| formula | symmetry | functional | effective mass of electrons [mₑ] |
|---|---|---|---|
| lanthanum vanadate | No. 125 | DFT-r2SCAN | 1.40 |
| BaCu4TiO(PO4)4 | P4/nmm | DFT-r2SCAN | 6.40 |
| KBaVS4 | P21/m | r²SCAN+rVV10 | 2.10 |
| Li4 O4 Pu1 | No. 12 | DFT-r2SCAN | 11.00 |
| CsCrTe2O8 | P-3 | DFT-r2SCAN | 0.70 |
| C33H33Fe3MoO3P3 | No. 146 | r²SCAN+rVV10 | 3.80 |
| K2 N4 W1 Zr1 | No. 82 | DFT-r2SCAN | 0.96 |
| C14H20Br2O2 | P21/c | r²SCAN+rVV10 | 5.40 |
| CsRbGeOS2 | C2/m | r²SCAN+rVV10 | 0.44 |
| Al1 Lu3 O6 | No. 36 | DFT-r2SCAN | 0.43 |
| F2 O6 P2 Sb1 | No. 147 | r²SCAN+rVV10 | 7.70 |
| CsKPbF6 | P312 | DFT-r2SCAN | 1.60 |